Simulation summary

crystal	space group	functional	plasma frequency [eV]	rms Fermi velocity [×10⁵ m/s]	resistivity times mean free path [×10⁻¹⁶ Ω m²]	lowest plasma frequency [eV]	highest plasma frequency [eV]	resistivity times mean free path along best axis [×10⁻¹⁶ Ω m²]
U2Ru3Si5	C2/c	DFT (r2SCAN)	1.16	1.26	51.6	1.01	1.33	45.2
Bi₅Rh₃Ba₂	Ibam	r2SCAN+rVV10	2.32	3.57	34.6	2.02	2.52	30.8
RaMn₂Cm₂O₇	I4/mmm	r2SCAN+U	2.26	5.77	57.2	0.02	2.77	38.1
Al₄In₃MgBa₂	P4̄m2	DFT (r2SCAN)	3.31	6.76	32.7	1.53	3.91	24.1